Calculated properties

Task: estimate the PBE0-D3(BJ)//ωB97X-D3(BJ) result for the electron-attachment-induced fragmentation of vapor-phase RuHCl3 into RuHCl2⁻ and neutral Cl (remark: not checked against measurements; a ground state's spin is unsure).
Answer: thermochemical threshold energy at 0 K -0.01 eV

Task: estimate the r2SCAN ΔSCF on r2SCAN+rVV10 geometries result for an F atom (bonded to C, and to Al of the surface) of intact adsorbed CHF3 on F-terminated amorphous Al2O3 (7.2 F nm⁻²) (coverage = 0.90/nm2) (remark: not checked against measurements; one small patch, and a learned potential made the glass; the surface is metastable, as it has a lower form).
Answer: core-level F 1s binding-energy shift (relative to F bonded to C in gaseous CHF3) 0.37 eV, initial-state part of the F 1s shift (relative to F bonded to C in gaseous CHF3) 1.95 eV and final-state (screening) part of the F 1s shift (relative to F bonded to C in gaseous CHF3) -1.58 eV

Task: estimate the DFT-r2SCAN result for a Zn atom (bonded to 4 O; 3.19 Å from the defect) at an O vacancy (charge +2; the missing O was bonded to 1 In and 2 Zn; nearest metals Zn at 2.2 Å, In at 2.6 Å, Zn at 2.9 Å, Zn at 3.2 Å and In at 3.2 Å) in amorphous phase of In-Ga-Zn-O with 3:1:2 cation stoichiometry (remark: not checked against measurements; a learned potential made the glass; without the cell's charged background, about 0.2 eV higher per unit of positive charge; with the core hole its sign may differ).
Answer: initial-state Zn 1s binding-energy shift (relative to its element's mean in the defect-free film) -0.30 eV and initial-state Zn 1s binding-energy shift (relative to the same atom without the defect) -0.16 eV

Task: estimate the DFT-HSE06 result for O-site N in amorphous In-Zn mixed oxide ([In]:[Zn] = 1:3) (at an O site with original Zn–O bonds of 1.92 and 2.15 Å and In–O bonds of 2.17 and 2.43 Å) (remark: a learned potential made the glass; not checked against measurements, and a related check on crystals missed; a single hole may be bound too weakly; one site in one model; includes a lasting rearrangement of the glass).
Answer: effective correlation energy U -0.42 eV

Task: estimate the a collision-limit estimate on CCSD(T)//PBE0-D3(BJ) with Lindemann falloff result for the gas-phase reaction cyclo[CH(CH2CH3)CH2CH2CH2CH2CH2] → cyclo[CH(CH2)CH2CH2CH2CH2CH2] + CH3 (remark: not checked against measurements).
Answer: log10 of an upper bound on the rate constant in s⁻¹ (300 °C, in 100 Pa of N2) -14.5

Q: What does optB88-vdW//r2SCAN+rVV10 give for the reaction BuSH → SBu* + H* (by S-H scission; BuSH = butanethiol) on bare TiC(100) (1.21 nm² cell) (remark: r2SCAN+rVV10 missed its lab check on barriers)?
A: The activation barrier (from the adsorbed state) is 0.37 eV and the transition-state energy (relative to the separated reactants) is -0.70 eV.

Task: estimate the DFT-r2SCAN result for an O atom (bonded to 1 In, 1 Ga and 1 Zn; to 1 In, 2 Ga and 1 Zn without the defect; 3.53 Å from the defect) at an O vacancy holding one H (charge -1; as H on metal; the missing O was bonded to 1 Ga and 2 Zn; nearest metals Ga at 1.6 Å, Zn at 2.4 Å, Zn at 2.8 Å, Zn at 3.3 Å and Ga at 3.3 Å) in amorphous InGaZnO4 of low density (5.53 g/cm³) (remark: not checked against measurements; a learned potential made the glass; metals trap two of the electrons, and in HSE06 such forms are almost never as stable as charge +1; without the cell's charged background, about 0.2 eV higher per unit of positive charge; with the core hole its sign may differ).
Answer: initial-state O 1s binding-energy shift (relative to its element's mean in the defect-free film) -0.01 eV and initial-state O 1s binding-energy shift (relative to the same atom without the defect) -0.40 eV

Q: What does harmonic transition-state theory on RPBE//rev-vdW-DF2 give for the reaction Ti(N(CH3)2)2Cl* + Al(CH3)3Cl* → Ti(N(CH3)2)2(CH3)Cl* + Al(CH3)2Cl* on Al-terminated γ-TiAl(110) (remark: a lower minimum lies just before the saddle; only an estimate, as no saddle converged)?
A: The log10 of the forward rate constant in s⁻¹ (200 °C, per site at unit coverages) is -8.1, the log10 of the forward rate constant in s⁻¹ (300 °C, per site at unit coverages) is -4.5 and the log10 of the forward rate constant in s⁻¹ (400 °C, per site at unit coverages) is -2.0.

Q: What does B2GP-PLYP-D3(BJ)//ωB97X-D3(BJ) give for dissociative electron ionisation of an isolated RuCl2(CO)3 molecule into RuCl(CO)3⁺, atomic chlorine and 2 outgoing electrons (remark: not checked against measurements)?
A: The thermochemical threshold energy at 0 K is 11.06 eV.

Task: estimate the r2SCAN-D4//ωB97X-D3(BJ) result for the gas-phase dissociative ionization e⁻ + SiF3(StBu) → SiF3 + StBu⁺ (rearranged) + 2 e⁻ (remark: not checked against measurements).
Answer: thermochemical threshold energy at 0 K 10.14 eV

Task: estimate the harmonic transition-state theory on RPBE//rev-vdW-DF2 result for scission of surface-bound C2H6 to 2 surface CH3 on the silicon-terminated (112) facet of tetragonal WSi2 (remark: the reactant is unbound in this method, so this means little).
Answer: log10 of the forward rate constant in s⁻¹ (200 °C) -8.1, log10 of the forward rate constant in s⁻¹ (300 °C) -4.5 and log10 of the forward rate constant in s⁻¹ (400 °C) -1.9

Task: estimate the DFT-PBEsol result for Si-doped tetragonal ZrO2 (P42/nmc) with 6.25% of the cation sites substituted (film constrained in plane to the (001) net of the polar phase, biaxially strained by -1%, own lowest-energy orientation, alloy modeled by one Zr30Si2O64 SQS) (remark: the same calculation in r2SCAN+rVV10 missed its lab check; the tetragonal cell is distorted, and is tetragonal only on average).
Answer: energy relative to the polar Pca21 film -36.0 meV per formula unit